## CuAuTe2 (I-42d, tetragonal)
r2SCAN+rVV10 results
number of electrons in occupied 5p states per Te atom: 4.5
occupied Te 5p band center relative to the Fermi level: -3.05 eV

## Y2Pd3PtGa4 (P-4m2, tetragonal)
r2SCAN meta-GGA results
average volume per atom: 18 A^3/atom